According to BLYP, the (101) surface of Nb4VRu [P4/mmm] (9.0 Å film) has a work function of 3.3 eV. At the DFT (PBEsol) level, a Se-on-Ag substitution (site 2 of 2) in orthorhombic silver tetrathioarsenate (Ag3AsS4) [Pmn21, no. 31] (1/12 substitution) shows a substitution energy of 1.2 eV. At the HSE06 hybrid DFT level, the (110) surface of Y2CuGa [P4/mmm] (4.9 Å film) shows a density of states within about 0.2 eV of the Fermi level of 0.922 states/eV per atom. According to r2SCAN meta-GGA, a neutral Cu vacancy in AgCu6 [R-3] (28-atom cell) has a density of states within about 0.4 eV of the Fermi level of 0.297 states/eV per atom. At the r2SCAN meta-GGA level, the (11-20) surface of Au2AgInSb [P3m1] (8.6 Å film) (remark: doubtful) shows a work function of 4.5 eV. According to r²SCAN+D3(BJ), Bi substituting for Sb in CaCu2Sb2O4Se2 [C2/m] (1 in 8) has a substitution energy of 0.2 eV. According to r2SCAN meta-GGA, the tetragonal Sn2InCu(110) surface [P4/mmm, no. 123] (slab thickness = 6.8 Å) has a density of states within about 0.2 eV of the Fermi level of 0.305 states/eV per atom. According to r2SCAN meta-GGA, a Nb-on-Zr substitution in monoclinic InTi2ZrB [P2/m, no. 10] (1/6 substitution) has a density of states within about 0.4 eV of the Fermi level of 0.644 states/eV per atom.